DFT results

## cubic Rb₂LiEuBr₆ (rubidium lithium europium bromide) (Fm3̄m)
r²SCAN+rVV10 results
band center ε_4p − E_VBM of occupied Br states: -1.26 eV

## monoclinic HfRb₂Br₄Cl₂ (C2/m)
r²SCAN+rVV10 results
band center ε_3p − E_VBM of occupied Cl states: -1.97 eV

## PTeCl9 (Ima2)
r²SCAN+rVV10 results
band center ε_3p − E_VBM of occupied Cl states: -3.20 eV

## monoclinic Cd₂SnBr₆ (cadmium tin bromide) (C2/m)
r²SCAN+rVV10 results
band center ε_4p − E_VBM of occupied Br states: -2.58 eV

## tetragonal PbZnCl₄ (lead zinc chloride) (I4₁/amd)
r²SCAN+rVV10 results
band center ε_3p − E_VBM of occupied Cl states: -1.52 eV

## monoclinic RbSbBr₆ (C2/c)
r²SCAN+rVV10 results
band center ε_4p − E_VBM of occupied Br states: -1.42 eV

## monoclinic HfAgCsTe₂Se (P2₁/m)
r²SCAN+rVV10 results
band center ε_5s − E_VBM of occupied Te states: -11.42 eV
per-atom electron population of the occupied Te(5p) states: 4.7
band center ε_5p − E_VBM of occupied Te states: -2.73 eV
per-atom electron population of the occupied Se(4p) states: 4.7
band center ε_4p − E_VBM of occupied Se states: -3.50 eV

## triclinic NaCu₂UBr₈ (sodium copper uranium bromide) (P1̄)
r²SCAN+U results
band center ε_4p − E_VBM of occupied Br states: -2.28 eV

## tetragonal WK₂Br₂Cl₄ (I4/m)
r²SCAN+U+rVV10 results
band center ε_3p − E_VBM of occupied Cl states: -2.45 eV

## monoclinic KRbSiS₃ (C2/m)
r²SCAN+rVV10 results
band center ε_3p − E_VBM of occupied S states: -1.68 eV

## orthorhombic MgSn₂Te₃ (magnesium tin telluride) (Fddd)
r²SCAN+rVV10 results
band center ε_5p − E_VBM of occupied Te states: -2.88 eV

## KErTe2 (R-3m)
r²SCAN+rVV10 results
band center ε_5p − E_VBM of occupied Te states: -1.81 eV

## monoclinic Na₂HgIn₂Cl₆ (sodium mercury indium chloride) (C2/m)
r²SCAN+rVV10 results
band center ε_3p − E_VBM of occupied Cl states: -2.41 eV

## trigonal cesium nonachlorodibismuthate (P3̄m1)
r²SCAN+rVV10 results
band center ε_3p − E_VBM of occupied Cl states: -1.95 eV

## monoclinic K₂LiPuCl₆ (potassium lithium plutonium chloride) (P2₁/c)
r²SCAN+U results
band center ε_3p − E_VBM of occupied Cl states: -2.69 eV

## monoclinic Cs₂Ba₂US₆ (cesium barium uranium sulfide) (C2/m)
r²SCAN+rVV10 results
band center ε_5f − E_VBM of occupied U states: -0.92 eV
per-atom electron population of the occupied S(3p) states: 4.9
band center ε_3p − E_VBM of occupied S states: -1.26 eV